DFT results

Calculations on a surface Hf atom (bonded to 6 O, and to F of the adsorbate; 1.6 Å below the adsorbate-free surface's top heavy atom) beside reacted WF6 (split into F5H2NW (with NH2 from the slab, on Hf and O) and F (on Hf)) on aminated m-HfO₂(001) (3.8 μ-NH₂ nm⁻², 3.8 μ-OH nm⁻²) (θ = 0.95 nm⁻²) with r2SCAN+rVV10 (remark: the surface is metastable, as it has a lower form; other products may be lower) yield a shortest bond length Hf-O of 2.01 Å, a longest bond length Hf-O of 2.23 Å and a bond length Hf-F (to the adsorbate) of 2.13 Å.